BaSbCl (Cc) by DFT-PBEsol (remark: without LO-TO splitting) → ω_max(Γ) 159 cm⁻¹
WZ InP by Vashishta (force field) → shear modulus (VRH average) 31.88 GPa, Young's modulus (Voigt–Reuss–Hill average) 82.68 GPa, E − EZB 3.97 meV per atom, Poisson's ratio νH in the Hill approximation 0.297, empirically predicted hardness HV 4.814 GPa, polycrystalline P-wave velocity 4.853 km/s; vs lab value: InP (F-43m): shear modulus 34 GPa, Young's modulus 95 GPa (polycrystal), Poisson's ratio 0.36; InP (cubic, F-43m): Knoop hardness 535 kgf/mm² (298 K); InP (zincblende, F-43m): longitudinal speed of sound 5.13 km/s (300 K)